Calculations on Li2Mn2Hg13O3 [C2/m] with r2SCAN meta-GGA yield a volume of 20.3 Å³/atom.

With r2SCAN meta-GGA, we obtain for Mg2Rh5H11 [I-4m2] a volume of 8.8 Å³/atom.

With r2SCAN meta-GGA, we obtain for manganese fluorosilicate (MnSiF6) [Fm-3m] a volume of 13.6 Å³/atom.

With r2SCAN+U, we obtain for MgCoFe4O8 [R3m] a volume of 10.6 Å³/atom.